Calculated properties

free pair of neutral lithium and germanium atoms, pair energy minus the sum of the isolated-atom energies, lowest state found; scalar-relativistic MP2 (remark: not checked against measurements); interatomic potential at 0.7 Å 79.05 eV; interatomic potential at 0.8 Å 48.76 eV; interatomic potential at 0.9 Å 31.36 eV; interatomic potential at 1 Å 20.97 eV; interatomic potential at 1.1 Å 14.44 eV; interatomic potential at 1.2 Å 10.13 eV
system of two uncharged Bi atoms in free space, pair energy minus the sum of the isolated-atom energies, lowest state found; scalar-relativistic PBE0 (remark: not checked against measurements; lacks spin-orbit coupling, which matters here); interatomic potential at 2 Å 4.715 eV; interatomic potential at 2.2 Å 0.070 eV; interatomic potential at 2.4 Å -1.812 eV; interatomic potential at 2.6 Å -2.272 eV
free pair of neutral krypton and osmium atoms, pair energy minus the sum of the isolated-atom energies, lowest state found; scalar-relativistic PBE0 (remark: not checked against measurements); interatomic potential at 0.8 Å 576.3 eV; interatomic potential at 0.9 Å 357.8 eV; interatomic potential at 1 Å 225.6 eV
free pair of neutral cadmium and cesium atoms, pair energy minus the sum of the isolated-atom energies, lowest state found; scalar-relativistic ωB97M-V (remark: not checked against measurements); interatomic potential at 1.4 Å 59.12 eV; interatomic potential at 1.5 Å 41.36 eV; interatomic potential at 1.6 Å 29.34 eV; interatomic potential at 1.8 Å 15.32 eV; interatomic potential at 2 Å 8.401 eV; interatomic potential at 2.2 Å 4.810 eV
an isolated pair of neutral Ga and Xe atoms, lowest electronic state found, relative to the separate atoms; scalar-relativistic ωB97M-V (remark: not checked against measurements); interatomic potential at 0.3 Å 9959.7 eV; interatomic potential at 0.35 Å 6729.2 eV; interatomic potential at 0.4 Å 4734.9 eV; interatomic potential at 0.45 Å 3332.3 eV; interatomic potential at 0.5 Å 2398.7 eV; interatomic potential at 0.6 Å 1344.7 eV
free pair of neutral gallium and yttrium atoms, pair energy minus the sum of the isolated-atom energies, lowest state found; scalar-relativistic PBE0 (remark: not checked against measurements); interatomic potential at 0.3 Å 7794.9 eV; interatomic potential at 0.35 Å 5241.6 eV; interatomic potential at 0.4 Å 3653.8 eV; interatomic potential at 0.45 Å 2600.5 eV; interatomic potential at 0.5 Å 1909.4 eV; interatomic potential at 0.6 Å 1063.3 eV
free pair of neutral sodium and palladium atoms, pair energy minus the sum of the isolated-atom energies, lowest state found; scalar-relativistic PBE0 (remark: not checked against measurements); interatomic potential at 1.1 Å 53.66 eV; interatomic potential at 1.2 Å 33.86 eV; interatomic potential at 1.3 Å 21.30 eV; interatomic potential at 1.4 Å 13.43 eV; interatomic potential at 1.5 Å 8.463 eV; interatomic potential at 1.6 Å 5.288 eV
free pair of neutral beryllium and bromine atoms, pair energy minus the sum of the isolated-atom energies, lowest state found; scalar-relativistic ωB97M-V (remark: not checked against measurements); interatomic potential at 1.4 Å 2.415 eV; interatomic potential at 1.5 Å -0.079 eV; interatomic potential at 1.6 Å -1.633 eV
free pair of neutral palladium and rhenium atoms, pair energy minus the sum of the isolated-atom energies, lowest state found; scalar-relativistic ωB97M-V (remark: not checked against measurements); interatomic potential at 0.9 Å 403.7 eV; interatomic potential at 1 Å 243.8 eV
free pair of neutral cobalt and iridium atoms, pair energy minus the sum of the isolated-atom energies, lowest state found; scalar-relativistic r2SCAN (remark: not checked against measurements); interatomic potential at 0.35 Å 7425.6 eV; interatomic potential at 0.4 Å 5015.2 eV; interatomic potential at 0.45 Å 3507.0 eV; interatomic potential at 0.5 Å 2519.2 eV; interatomic potential at 0.6 Å 1347.2 eV; interatomic potential at 0.7 Å 728.7 eV
an isolated pair of neutral B and I atoms, lowest electronic state found, relative to the separate atoms; scalar-relativistic PBE0 (remark: not checked against measurements); interatomic potential at 1.8 Å -2.613 eV; interatomic potential at 2 Å -3.622 eV
free pair of neutral niobium and iodine atoms, pair energy minus the sum of the isolated-atom energies, lowest state found; scalar-relativistic LDA (remark: not checked against measurements); interatomic potential at 0.8 Å 619.0 eV; interatomic potential at 0.9 Å 393.2 eV; interatomic potential at 1 Å 259.6 eV; interatomic potential at 1.1 Å 174.0 eV; interatomic potential at 1.2 Å 116.9 eV; interatomic potential at 1.3 Å 79.21 eV